| Compound | Symmetry | System | Theory | Remark | Result |
|---|---|---|---|---|---|
| (100) Ag$_2$B$_2$SSe$_3$ surface | C2 | 4.5 Å thick layer | r2SCAN | - | ionization potential 5.7 eV |
| Pt2GeSi | Pmc21 | - | LDA | - | near-Fermi-level density of states (DOS, window half-width ≈ 0.4 eV) 0.268 states/eV per atom |
| (11$\bar{2}$0) AuPt$_2$Ru surface | R$\bar{3}$m | 4.1 Å thick layer | PBEsol | - | surface formation energy 2.2 J/m² |
| Mn4N3 | I4/mmm | Cu substituting for Mn (5-fold site), 1 in 20 | r2SCAN | - | lattice parameter a 4.167 Å; cell length c 8.131 Å; average nearest-neighbor distance at the 5-coordinate dopant site 2.240 Å; change in average atomic volume -0.123 % |
| GaTlO$_2$ | Ima2 | - | r2SCAN | - | lattice parameter a 5.781 Å; b 8.067 Å; cell length c 5.385 Å |
| Al$_2$CuMo | P4/mmm | - | HSE06 | - | single-crystal elastic constant C13 106.0 GPa; single-crystal elastic constant C33 267.0 GPa; single-crystal elastic constant C44 107.2 GPa; largest atomic spin magnetic moment 0.615 Bohr magnetons; Poisson's ratio (Voigt–Reuss–Hill average) 0.241 |
| Sn$_2$GeSi$_2$ | C2/m | gallium at the germanium position, 1 out of 6 | r2SCAN | - | substitution energy E$_{sub}$ 0.0 eV |
| InNi$_4$Tm | F$\bar{4}$3m | neutral vacancy on the thulium sublattice, 24-atom host supercell | r2SCAN | doubtful | near-Fermi-level density of states (DOS, window half-width ≈ 0.4 eV) 1.098 states/eV per atom; cell spin magnetic moment 7.917 Bohr magnetons |